Simulation summary

When an O atom (bonded to 3 In and 1 Ga; 2.72 Å from the defect) at an O vacancy holding one H (charge -1; as H on metal; the missing O was bonded to 1 In, 1 Ga and 1 Zn; nearest metals Ga at 1.8 Å, Zn at 2.1 Å, In at 2.3 Å, Zn at 2.9 Å and Zn at 3.2 Å) in low-density a-InGaZnO4 (ρ = 5.24 g/cm³) is calculated with HSE06 on r2SCAN geometries (remark: such values missed their lab check; a learned potential made the glass; it may ionize in a larger cell; metals trap two of the electrons, and in HSE06 such forms are almost never as stable as charge +1), the ¹⁷O NMR quadrupolar coupling parameter C_Q is 3.89 MHz.